Computed values

Compound  Symmetry  Theory  Result
MoMn2  P63/mmc  DFT-r2SCAN  states at the Fermi level per eV per atom of its element (Mo 4d) 0.85; states at the Fermi level per eV per atom of its element (Mn 3d) 0.62
Cu2YGeSi  I4mm, no. 107  DFT-r2SCAN  states at the Fermi level per eV per atom of its element (Y 4d) 0.37; states at the Fermi level per eV per atom of its element (Cu 3d) 0.081; states at the Fermi level per eV per atom of its element (Ge 4s) 0.016; states at the Fermi level per eV per atom of its element (Ge 4p) 0.23; states at the Fermi level per eV per atom of its element (Si 3p) 0.22
Pd3Co  R-3m, no. 166  DFT-r2SCAN  states at the Fermi level per eV per atom of its element (Co 3d) 1.19; states at the Fermi level per eV per atom of its element (Pd 4d) 0.61
Ti3Ta2Al2  R-3m  DFT-r2SCAN  states at the Fermi level per eV per atom of its element (Ti 3d) 1.16; states at the Fermi level per eV per atom of its element (Ta 5d) 0.80; states at the Fermi level per eV per atom of its element (Al 3p) 0.20
CuPtCa2N  P4/mmm, no. 123  DFT-r2SCAN  states at the Fermi level per eV per atom of its element (Ca 3d) 0.054; states at the Fermi level per eV per atom of its element (Pt 5d) 0.012; states at the Fermi level per eV per atom of its element (Cu 3d) 0.095; states at the Fermi level per eV per atom of its element (N 2p) 0.16
Ru3Zr5  P4/mmm, no. 123  DFT-r2SCAN  states at the Fermi level per eV per atom of its element (Zr 4d) 0.60; states at the Fermi level per eV per atom of its element (Ru 4d) 0.40
InHf6Mg  P4/mmm, no. 123  DFT-r2SCAN  states at the Fermi level per eV per atom of its element (Hf 5d) 1.00; states at the Fermi level per eV per atom of its element (In 5s) 0.015; states at the Fermi level per eV per atom of its element (In 5p) 0.17
Nb2Ti3B6  Cmmm, no. 65  DFT-r2SCAN  states at the Fermi level per eV per atom of its element (Ti 3d) 0.56; states at the Fermi level per eV per atom of its element (Nb 4d) 0.58; states at the Fermi level per eV per atom of its element (B 2p) 0.062
Sn2Rh3Y  P6mm, no. 183  DFT-r2SCAN  states at the Fermi level per eV per atom of its element (Y 4d) 0.15; states at the Fermi level per eV per atom of its element (Rh 4d) 0.26; states at the Fermi level per eV per atom of its element (Sn 5s) 0.017; states at the Fermi level per eV per atom of its element (Sn 5p) 0.17
RhYBN  P4/nmm, no. 129  DFT-r2SCAN  states at the Fermi level per eV per atom of its element (Y 4d) 0.27; states at the Fermi level per eV per atom of its element (Rh 4d) 0.32; states at the Fermi level per eV per atom of its element (B 2p) 0.27; states at the Fermi level per eV per atom of its element (N 2p) 0.093
MgZn2-type Re2Nd  -  DFT-r2SCAN  states at the Fermi level per eV per atom of its element (Nd 5d) 0.33; states at the Fermi level per eV per atom of its element (Re 5d) 0.85
YCo2Zn9  I41/amd  DFT-r2SCAN  states at the Fermi level per eV per atom of its element (Y 4d) 0.75; states at the Fermi level per eV per atom of its element (Co 3d) 0.86; states at the Fermi level per eV per atom of its element (Zn 3d) 0.009
Sr2Rh4Ge3Sb  P-4m2  DFT-r2SCAN  states at the Fermi level per eV per atom of its element (Sr 4d) 0.40; states at the Fermi level per eV per atom of its element (Rh 4d) 0.50; states at the Fermi level per eV per atom of its element (Ge 4s) 0.046; states at the Fermi level per eV per atom of its element (Ge 4p) 0.37; states at the Fermi level per eV per atom of its element (Sb 5s) 0.033; states at the Fermi level per eV per atom of its element (Sb 5p) 0.46
GaZnLa2  Fm-3m, no. 225  DFT-r2SCAN  states at the Fermi level per eV per atom of its element (La 5d) 1.40; states at the Fermi level per eV per atom of its element (La 4f) 0.12; states at the Fermi level per eV per atom of its element (Zn 3d) 0.015; states at the Fermi level per eV per atom of its element (Ga 4s) 0.035; states at the Fermi level per eV per atom of its element (Ga 4p) 0.40
Ga2Ni2Mn  P-3m1, no. 164  DFT-r2SCAN  states at the Fermi level per eV per atom of its element (Mn 3d) 0.35; states at the Fermi level per eV per atom of its element (Ni 3d) 0.37; states at the Fermi level per eV per atom of its element (Ga 4s) 0.049; states at the Fermi level per eV per atom of its element (Ga 4p) 0.29
La4Zn3In5  Pm  DFT-r2SCAN  states at the Fermi level per eV per atom of its element (La 5d) 0.95; states at the Fermi level per eV per atom of its element (La 4f) 0.064; states at the Fermi level per eV per atom of its element (Zn 3d) 0.011; states at the Fermi level per eV per atom of its element (In 5s) 0.011; states at the Fermi level per eV per atom of its element (In 5p) 0.23
Sn4PtIr3La2  P-4m2, no. 115  DFT-r2SCAN  states at the Fermi level per eV per atom of its element (La 5d) 0.64; states at the Fermi level per eV per atom of its element (La 4f) 0.070; states at the Fermi level per eV per atom of its element (Ir 5d) 0.57; states at the Fermi level per eV per atom of its element (Pt 5d) 0.47; states at the Fermi level per eV per atom of its element (Sn 5s) 0.032; states at the Fermi level per eV per atom of its element (Sn 5p) 0.34
Ga4Ru4Ba3  I-43m, no. 217  DFT-r2SCAN  states at the Fermi level per eV per atom of its element (Ba 5d) 0.17; states at the Fermi level per eV per atom of its element (Ru 4d) 0.53; states at the Fermi level per eV per atom of its element (Ga 4s) 0.009; states at the Fermi level per eV per atom of its element (Ga 4p) 0.13
Fe2TaZr  P4/mmm, no. 123  DFT-r2SCAN  states at the Fermi level per eV per atom of its element (Zr 4d) 0.62; states at the Fermi level per eV per atom of its element (Ta 5d) 0.63; states at the Fermi level per eV per atom of its element (Fe 3d) 0.51
Pt2ZrScSr  I-4m2, no. 119  DFT-r2SCAN  states at the Fermi level per eV per atom of its element (Sr 4d) 0.72; states at the Fermi level per eV per atom of its element (Sc 3d) 0.97; states at the Fermi level per eV per atom of its element (Zr 4d) 1.69; states at the Fermi level per eV per atom of its element (Pt 5d) 0.15
CuPd5Ge  C2/c, no. 15  DFT-r2SCAN  states at the Fermi level per eV per atom of its element (Pd 4d) 0.30; states at the Fermi level per eV per atom of its element (Cu 3d) 0.16; states at the Fermi level per eV per atom of its element (Ge 4s) 0.10; states at the Fermi level per eV per atom of its element (Ge 4p) 0.30
Ni5Si3  Cmmm, no. 65  DFT-r2SCAN  states at the Fermi level per eV per atom of its element (Ni 3d) 0.43; states at the Fermi level per eV per atom of its element (Si 3p) 0.24
Zn5AuNi4  P4/mmm, no. 123  DFT-r2SCAN  states at the Fermi level per eV per atom of its element (Ni 3d) 0.39; states at the Fermi level per eV per atom of its element (Au 5d) 0.099; states at the Fermi level per eV per atom of its element (Zn 3d) 0.008
NbCo2Se3  P21/m, no. 11  r2SCAN+rVV10  states at the Fermi level per eV per atom of its element (Co 3d) 0.054; states at the Fermi level per eV per atom of its element (Nb 4d) 0.062; states at the Fermi level per eV per atom of its element (Se 4p) 0.028